First-principles data

* Ag6Ge2O7 [P21, #4], [001] axis strained uniaxially by +1%: DFT-HSE06 calculated smallest direct gap 1.418 eV, energy relative to the unstrained cell 0.126 meV/atom, uniaxial stress, positive in tension 0.277 GPa
* Zn4P6N12S [I-43m, #217], [111] axis strained uniaxially by -4.5%: DFT (LDA) calculated band gap 4.29 eV